First-principles data

## cubic Ra₂AmWO₆ (Fm3̄m, cubic)
r2SCAN+U results
wavelength of the reflectance dip: 650 nm
reflectivity at the dip wavelength: 0.0 %

## orthorhombic CaCuAl (Pnma, orthorhombic)
r2SCAN meta-GGA results
wavelength of the reflectance dip: 550 nm
reflectivity at the dip wavelength: 63 %

## hexagonal Ti₃NiIr₂Al₃ (P6̄2m, hexagonal)
r2SCAN meta-GGA results
wavelength of the reflectance dip: 400 nm
reflectivity at the dip wavelength: 48 %

## tetragonal Ti₁₀PtSb₅ (I422, tetragonal)
r2SCAN meta-GGA results
wavelength of the reflectance dip: 530 nm
reflectivity at the dip wavelength: 40 %

## tetragonal Zr₄RhZn₃ (P4/mmm, tetragonal)
r2SCAN meta-GGA results
wavelength of the reflectance dip: 390 nm
reflectivity at the dip wavelength: 43 %

## tetragonal CaRuSb (P4/nmm, tetragonal)
r2SCAN meta-GGA results
wavelength of the reflectance dip: 620 nm
reflectivity at the dip wavelength: 37 %

## CaTaIr2 (P4/mmm)
r2SCAN meta-GGA results
wavelength of the reflectance dip: 610 nm
reflectivity at the dip wavelength: 46 %

## hexagonal YMgRh (P6̄2m, hexagonal)
r2SCAN meta-GGA results
wavelength of the reflectance dip: 580 nm
reflectivity at the dip wavelength: 53 %

## monoclinic Y₆PdP₂Se₃ (C2/m, monoclinic)
r2SCAN meta-GGA results
wavelength of the reflectance dip: 580 nm
reflectivity at the dip wavelength: 19 %

## tetragonal Y₃ScRh₄ (P4/mmm, tetragonal)
r2SCAN meta-GGA results
wavelength of the reflectance dip: 450 nm
reflectivity at the dip wavelength: 30 %

## RuSb (Pnma)
r2SCAN meta-GGA results
wavelength of the reflectance dip: 460 nm
reflectivity at the dip wavelength: 38 %

## tetragonal ZrIr₂Si₂ (P4/nmm, tetragonal)
r2SCAN meta-GGA results
wavelength of the reflectance dip: 660 nm
reflectivity at the dip wavelength: 42 %

## orthorhombic ScHfIr₄Si₂ (Amm2, orthorhombic)
r2SCAN meta-GGA results
wavelength of the reflectance dip: 660 nm
reflectivity at the dip wavelength: 43 %

## rhombohedral ScAu₆Zn₈ (R3̄, rhombohedral)
r2SCAN meta-GGA results
wavelength of the reflectance dip: 650 nm
reflectivity at the dip wavelength: 56 %

## monoclinic iridium ditelluride (IrTe₂) (C2, monoclinic)
r2SCAN+rVV10 results
wavelength of the reflectance dip: 560 nm
reflectivity at the dip wavelength: 47 %

## Ca2AgAl3 (P63/mmc)
r2SCAN meta-GGA results
wavelength of the reflectance dip: 630 nm
reflectivity at the dip wavelength: 55 %

## cubic ScHfRuRh (F4̄3m, cubic)
r2SCAN meta-GGA results
wavelength of the reflectance dip: 420 nm
reflectivity at the dip wavelength: 36 %

## tetragonal TiV₄Cr (P4/mmm, tetragonal)
r2SCAN meta-GGA results
wavelength of the reflectance dip: 580 nm
reflectivity at the dip wavelength: 52 %

## SrRh3Si7 (R-3c)
r2SCAN meta-GGA results
wavelength of the reflectance dip: 580 nm
reflectivity at the dip wavelength: 44 %

## cubic MgZrRhIr (F4̄3m, cubic)
r2SCAN meta-GGA results
wavelength of the reflectance dip: 460 nm
reflectivity at the dip wavelength: 36 %

## La2Pt4CuSn3 (P-4m2)
r2SCAN meta-GGA results
wavelength of the reflectance dip: 400 nm
reflectivity at the dip wavelength: 34 %

## ZrRhIrIn (F-43m)
r2SCAN meta-GGA results
wavelength of the reflectance dip: 500 nm
reflectivity at the dip wavelength: 38 %

## Cu3MnS4 (I-42m)
r2SCAN meta-GGA results
wavelength of the reflectance dip: 660 nm
reflectivity at the dip wavelength: 4 %

## orthorhombic SrAcGa₃ (Cmcm, orthorhombic)
r2SCAN meta-GGA results
wavelength of the reflectance dip: 490 nm
reflectivity at the dip wavelength: 43 %